Simulation summary

At the ωB97M-V//ωB97X-D3(BJ) level, gaseous SbOF2⁺ (cation of: difluorooxoantimony) (remark: a ground state's spin is unsure) shows a spin degeneracy of the electronic ground state of 3.
According to transition-state theory on r²SCAN+rVV10, MoF6 adsorbed on methyl-terminated amorphous SiO2 with residual OH (2.8 Si-CH3 and 1.4 OH per nm²), a model of SiOCH (1.45 nm² supercell, gas pressure 10 Pa) (remark: not checked against measurements; one patch of a glass that a learned potential made; the slab may have a lower form) has a log10(equilibrium coverage) of the molecularly adsorbed species at 250 °C, as a fraction of sites and with reactions neglected of -7.2.
According to r²SCAN+rVV10, a shorted capacitor of monoclinic (P21/c) HfO2 (001) between Si-ended CoSi2(001) electrodes (8 cation planes thick, clamped to the polar phase's lattice, twofold axis a along the polar phase's long axis, fluorite-type CoSi2 strained to fit the film, abrupt single-domain model) (remark: not checked against measurements; the electrode is strained by up to 5.6%) has a polarisation perpendicular to the film for its central atomic structure at E = 0, relative to Fm-3m fluorite of 0.0 μC/cm2, a D (mid-film) of 0.0 μC/cm2 and a perpendicular strain ε_⊥ at the centre of the film, measured from bulk with the same in-plane lattice of 1.0 %.
At the transition-state theory on optB88-vdW//r²SCAN+rVV10 level, the reaction N-H* + AlCl3 → N-AlCl2* + HCl on amorphous Si3N4, surface groups: 4.3 NH2/nm² + 4.3 NH/nm² (1.16 nm² supercell, gas pressure 10 Pa) (remark: r2SCAN+rVV10 missed its lab check on sticking probabilities; its edge-sharing tetrahedra may be unusually reactive; one patch of a glass that a learned potential made; the adsorbed by-product has given its proton to another atom; the slab has a lower form) shows a log10 of the net rate per site in s⁻¹ at 150 °C, for this reaction in the absence of competing ones of -1.2, a log10 of the net rate per site in s⁻¹ at 250 °C, for this reaction in the absence of competing ones of 1.8, a log10 of the net rate per site in s⁻¹ at 350 °C, for this reaction in the absence of competing ones of 3.6 and a log10 of the net rate per site in s⁻¹ at 450 °C, for this reaction in the absence of competing ones of 4.2.
At the PBE0-D3(BJ) on r²SCAN+rVV10 geometries level, the reaction Si-O + HCl → Si-Cl + H-O of one molecule with one Si-O bond in amorphous SiO2 (OH/Si = 1/6, modeled as Si36O75H6) (for the bond with the lowest-energy transition state found) (remark: barely checked against measurements; the glass is a bond-switching model; probably about 0.2 eV too low, to judge by coupled cluster on molecules; a higher saddle may lie on the way) shows an activation energy relative to the molecule's lowest-energy state next to the bond of 1.11 eV.
According to LAK on r²SCAN geometries, an O atom (bonded to 2 In and 1 Ga; 2.75 Å from the defect) at an O vacancy holding one H (charge +1; as H on metal; the missing O was bonded to 1 In and 2 Ga; nearest metals Ga at 1.8 Å, In at 2.2 Å, Ga at 2.9 Å, Ga at 3.4 Å and Ga at 3.6 Å) in amorphous indium gallium zinc oxide with an atomic ratio of In:Ga:Zn = 2:3:1 (remark: such values missed their lab check; a learned potential made the glass; includes a lasting rearrangement of the glass) has a ¹⁷O quadrupole coupling constant (C_Q) of 5.20 MHz.
According to HSE06-D3(BJ)//r²SCAN+rVV10, the etch step (*Si)SiF3 + HF(g) + H2O(g) → *SiH + H2O(g) + SiF4(g) (HF breaking the last Si-Si back bond, with H2O as the proton's relay; once the site has reacted with 2 HF) on Si(100)-(2×1):H with one H on each dimer atom (simulation cell with a 1.18 nm² cross-section parallel to the surface) (remark: r2SCAN+rVV10 missed its lab check on barriers) has an E_a from the adsorbed state of 1.38 eV, a ΔE_TS (relative to the separated reactants) of 0.63 eV and an activation energy of the reverse reaction, measured from the adsorbed products of 2.43 eV.
According to binary-encounter-Bethe (BEB) theory on Hartree-Fock orbitals with an ωB97M-V threshold, gaseous NbF5(NH3) (name: amminepentafluoroniobium) (remark: not checked against measurements; Hartree-Fock's electronic state may differ from DFT's) has a total ionisation cross section σ_ion for 15 eV electrons of 0.0803 Å², a total ionisation cross section σ_ion for 20 eV electrons of 0.833 Å², a total ionisation cross section σ_ion for 30 eV electrons of 4.06 Å², a total ionisation cross section σ_ion for 50 eV electrons of 7.69 Å², a total ionisation cross section σ_ion for 70 eV electrons of 9.38 Å² and a total ionisation cross section σ_ion for 100 eV electrons of 10.2 Å².
At the r²SCAN+rVV10 level, the reaction Mo(CO)6 → Mo(CO)5* + CO on hydroxylated monoclinic ZrO2(-111), with 4.5 bridging OH per nm² (1.33 nm² cell) (remark: this method missed its lab check on barriers) shows an activation barrier relative to the adsorbed state of 1.03 eV and a saddle-point energy relative to the isolated reactants of 0.31 eV.
According to rev-vdW-DF2, Al(CH3)2Cl adsorbed on Al-terminated γ-TiAl(110) has a shortest Al-Al bond length at the adsorbate/surface interface of 2.64 Å, a smallest bond length between Al of the adsorbate and Ti of the surface of 2.79 Å, a smallest bond length between C of the adsorbate and Al of the surface of 2.14 Å, a smallest bond length between Cl of the adsorbate and Al of the surface of 2.36 Å, a length of the longest Al-C bond within the adsorbed species of 2.30 Å and an Al–Cl bond length in the adsorbate of 2.41 Å.
According to r²SCAN+rVV10, an O atom (in C6H15O3Si; bonded to C and Si, and to Al of the surface) of reacted Si(OEt)4 (split into C6H15O3Si (on Al and Ru) and C2H5O (on Al and Ru)) on bare RuAl(110) (coverage 1.00 per nm²) (remark: other products may be lower) has a bond distance R(O–C) of 1.44 Å, a bond distance R(O–Si) of 1.72 Å, a bond length between adsorbate O and surface Al of 2.02 Å and a vertical offset Δz from the highest non-H atom of the pre-adsorption surface of 2.1 Å.
According to r2SCAN, Co on Al's site in Al in Fm-3m (108-site supercell) has a Co site moment, m(Co) of 0.12 Bohr magnetons.